With r2SCAN+rVV10, we obtain for a shorted capacitor of polar (Pca21) HfO2 (111) between Ru(0001) electrodes (6 cation planes thick, hcp Ru strained to fit the film, abrupt single-domain model, polarization counted from cubic fluorite, with 1/2 F added for each outermost cation at its top interface, polarized away from the top interface, planes counted from the interface that the polarization points away from) (remark: not checked against measurements) a mean cation Bader charge in cation plane 1 of 2.64 e, a mean cation Bader charge in cation plane 2 of 2.66 e, a mean cation Bader charge in cation plane 3 of 2.66 e, a mean cation Bader charge in cation plane 4 of 2.66 e, a mean cation Bader charge in cation plane 5 of 2.66 e and a mean cation Bader charge in cation plane 6 of 2.52 e.

Calculations on a wurtzite-phase Al₀.₆₇Sc₀.₃₃N(0001) layer between two molybdenum (110) contacts held at the same potential (8 cation planes thick, ordered alloy with zigzag chains of the rarer cation, bcc Mo strained to fit the film, abrupt single-domain model, with 1/3 N removed for each outermost cation at its top interface, polarized away from the top interface, planes counted from the interface that the polarization points away from) with r2SCAN+rVV10 (remark: not checked against measurements) yield a mean cation Bader charge in cation plane 1 of 1.81 e, a mean cation Bader charge in cation plane 2 of 2.22 e, a mean cation Bader charge in cation plane 3 of 2.22 e, a mean cation Bader charge in cation plane 4 of 2.22 e, a mean cation Bader charge in cation plane 5 of 2.22 e and a mean cation Bader charge in cation plane 6 of 2.22 e.

With r2SCAN+rVV10, we obtain for a shorted capacitor of polar (Pca21) Hf0.5Zr0.5O2 (001) between Mo(110) electrodes (8 cation planes thick, ordered alloy, bcc Mo strained to fit the film, abrupt single-domain model, polarization counted from cubic fluorite, polarized from bottom to top, with one added O atom between cation planes 2 and 3 from the bottom, one per 79 Å², neutral cell, planes counted from the interface that the polarization points away from) (remark: not checked against measurements) a mean cation Bader charge in cation plane 1 of 2.45 e, a mean cation Bader charge in cation plane 2 of 2.66 e, a mean cation Bader charge in cation plane 3 of 2.67 e, a mean cation Bader charge in cation plane 4 of 2.67 e, a mean cation Bader charge in cation plane 5 of 2.67 e and a mean cation Bader charge in cation plane 6 of 2.67 e.

With r2SCAN+rVV10, we obtain for ferroelectric orthorhombic (Pca2_1) Hf₀.₅Zr₀.₅O₂(001) sandwiched between short-circuited Si-terminated CoSi₂(001) electrodes (8 cation planes thick, ordered alloy, fluorite-type CoSi2 strained to fit the film, abrupt single-domain model, polarization counted from cubic fluorite, with 1/2 F added for each outermost cation at its top interface, polarized away from the top interface, planes counted from the interface that the polarization points away from) (remark: not checked against measurements; the electrode is strained by up to 5.1%; an electrode reconstructed) a mean cation Bader charge in cation plane 1 of 2.62 e, a mean cation Bader charge in cation plane 2 of 2.67 e, a mean cation Bader charge in cation plane 3 of 2.67 e, a mean cation Bader charge in cation plane 4 of 2.67 e, a mean cation Bader charge in cation plane 5 of 2.67 e and a mean cation Bader charge in cation plane 6 of 2.67 e.

Calculations on a shorted capacitor of wurtzite Al0.67Sc0.33N (0001) on Al(111) and under Ru(0001) (8 cation planes thick, ordered alloy with zigzag chains of the rarer cation, fcc Al and hcp Ru strained to fit the film, abrupt single-domain model, polarized away from the top interface, planes counted from the interface that the polarization points away from) with r2SCAN+rVV10 (remark: not checked against measurements) yield a mean cation Bader charge in cation plane 1 of 2.20 e, a mean cation Bader charge in cation plane 2 of 2.23 e, a mean cation Bader charge in cation plane 3 of 2.23 e, a mean cation Bader charge in cation plane 4 of 2.23 e, a mean cation Bader charge in cation plane 5 of 2.23 e and a mean cation Bader charge in cation plane 6 of 2.23 e.

With r2SCAN+rVV10, we obtain for a shorted capacitor of wurtzite Al0.67Sc0.33N (0001) between Pt(111) electrodes (8 cation planes thick, ordered alloy with zigzag chains of the rarer cation, fcc Pt strained to fit the film, abrupt single-domain model, polarized from bottom to top, with one added H atom in the bottom electrode, one per 55 Å², neutral cell, planes counted from the interface that the polarization points away from) (remark: not checked against measurements) a mean cation Bader charge in cation plane 1 of 2.23 e, a mean cation Bader charge in cation plane 2 of 2.23 e, a mean cation Bader charge in cation plane 3 of 2.23 e, a mean cation Bader charge in cation plane 4 of 2.23 e, a mean cation Bader charge in cation plane 5 of 2.23 e and a mean cation Bader charge in cation plane 6 of 2.23 e.

With r2SCAN+rVV10, we obtain for a shorted capacitor of polar (Pca21) ZrO2 (001) between Ti-ended TiN(111) electrodes (10 cation planes thick, rock-salt TiN strained to fit the film, abrupt single-domain model, polarization counted from cubic fluorite, planes counted from the interface that the polarization points away from) (remark: not checked against measurements) a mean cation Bader charge in cation plane 1 of 2.21 e, a mean cation Bader charge in cation plane 2 of 2.67 e, a mean cation Bader charge in cation plane 3 of 2.68 e, a mean cation Bader charge in cation plane 4 of 2.68 e, a mean cation Bader charge in cation plane 5 of 2.68 e and a mean cation Bader charge in cation plane 6 of 2.68 e.

With r2SCAN+rVV10, we obtain for a shorted capacitor of wurtzite AlN (0001) between TiC(110) electrodes (8 cation planes thick, rock-salt TiC strained to fit the film, single domain, planes counted from the interface that the polarization points away from) (remark: not checked against measurements; an electrode reconstructed; an interface reacted) a mean cation Bader charge in cation plane 1 of 2.38 e, a mean cation Bader charge in cation plane 2 of 2.40 e, a mean cation Bader charge in cation plane 3 of 2.40 e, a mean cation Bader charge in cation plane 4 of 2.40 e, a mean cation Bader charge in cation plane 5 of 2.40 e and a mean cation Bader charge in cation plane 6 of 2.40 e.

Calculations on a shorted capacitor of polar (Pca21) Hf0.5Zr0.5O2 (001) between O-ended IrO2(100) electrodes (8 cation planes thick, ordered alloy, rutile IrO2 strained to fit the film, abrupt single-domain model, polarization counted from cubic fluorite, with 1/2 O removed for each outermost cation at its top interface, polarized toward the top interface, planes counted from the interface that the polarization points away from) with r2SCAN+rVV10 (remark: not checked against measurements; an electrode reconstructed; the film became distorted at an interface) yield a mean cation Bader charge in cation plane 1 of 2.65 e, a mean cation Bader charge in cation plane 2 of 2.67 e, a mean cation Bader charge in cation plane 3 of 2.67 e, a mean cation Bader charge in cation plane 4 of 2.67 e, a mean cation Bader charge in cation plane 5 of 2.67 e and a mean cation Bader charge in cation plane 6 of 2.67 e.

With r2SCAN+rVV10, we obtain for (001)-oriented polar orthorhombic Hf₀.₅Zr₀.₅O₂ (space group Pca2_1) between short-circuited nitrogen-terminated TiN(111) electrodes (8 cation planes thick, ordered alloy, rock-salt TiN strained to fit the film, abrupt single-domain model, polarization counted from cubic fluorite, with 1/2 O removed for each outermost cation at its top interface, polarized toward the top interface, planes counted from the interface that the polarization points away from) (remark: not checked against measurements; an electrode reconstructed) a mean cation Bader charge in cation plane 1 of 2.62 e, a mean cation Bader charge in cation plane 2 of 2.67 e, a mean cation Bader charge in cation plane 3 of 2.67 e, a mean cation Bader charge in cation plane 4 of 2.67 e, a mean cation Bader charge in cation plane 5 of 2.67 e and a mean cation Bader charge in cation plane 6 of 2.67 e.

Calculations on a shorted capacitor of polar (Pca21) Hf0.5Zr0.5O2 (111) between Rh(111) electrodes (6 cation planes thick, ordered alloy, fcc Rh strained to fit the film, abrupt single-domain model, polarization counted from cubic fluorite, with 1 O added for each outermost cation at its top interface, polarized toward the top interface, planes counted from the interface that the polarization points away from) with r2SCAN+rVV10 (remark: not checked against measurements) yield a mean cation Bader charge in cation plane 1 of 2.60 e, a mean cation Bader charge in cation plane 2 of 2.67 e, a mean cation Bader charge in cation plane 3 of 2.67 e, a mean cation Bader charge in cation plane 4 of 2.67 e, a mean cation Bader charge in cation plane 5 of 2.67 e and a mean cation Bader charge in cation plane 6 of 2.66 e.

With r2SCAN+rVV10, we obtain for (001)-oriented polar orthorhombic HfO₂ (space group Pca2_1) between short-circuited (110)-oriented tungsten electrodes (8 cation planes thick, bcc W strained to fit the film, abrupt single-domain model, polarization counted from cubic fluorite, with 1 O added for each outermost cation at its top interface, polarized toward the top interface, planes counted from the interface that the polarization points away from) (remark: not checked against measurements) a mean cation Bader charge in cation plane 1 of 2.43 e, a mean cation Bader charge in cation plane 2 of 2.65 e, a mean cation Bader charge in cation plane 3 of 2.66 e, a mean cation Bader charge in cation plane 4 of 2.65 e, a mean cation Bader charge in cation plane 5 of 2.66 e and a mean cation Bader charge in cation plane 6 of 2.65 e.

With r2SCAN+rVV10, we obtain for a metal-ferroelectric-metal stack of (111)-oriented Pca2_1 Hf₀.₅Zr₀.₅O₂ and Pt(111) electrodes at zero bias (6 cation planes thick, ordered alloy, fcc Pt strained to fit the film, abrupt single-domain model, polarization counted from cubic fluorite, with Al in place of all the outermost cations and 1/2 O removed for each outermost cation at its top interface, polarized away from the top interface, planes counted from the interface that the polarization points away from) (remark: not checked against measurements; an electrode reconstructed) a mean cation Bader charge in cation plane 1 of 2.46 e, a mean cation Bader charge in cation plane 2 of 2.67 e, a mean cation Bader charge in cation plane 3 of 2.67 e, a mean cation Bader charge in cation plane 4 of 2.67 e, a mean cation Bader charge in cation plane 5 of 2.67 e and a mean cation Bader charge in cation plane 6 of 2.58 e.

With r2SCAN+rVV10, we obtain for a shorted capacitor of monoclinic (P21/c) ZrO₂ (001) between O-ended IrO₂(100) electrodes (8 cation planes thick, clamped to the polar phase's lattice, twofold axis a along the polar phase's long axis, rutile IrO2 strained to fit the film, single domain, planes counted from an interface, mean of both sides) (remark: not checked against measurements; an electrode reconstructed) a mean cation Bader charge in cation plane 1 of 2.64 e, a mean cation Bader charge in cation plane 2 of 2.66 e, a mean cation Bader charge in cation plane 3 of 2.67 e and a mean cation Bader charge in cation plane 4 of 2.67 e.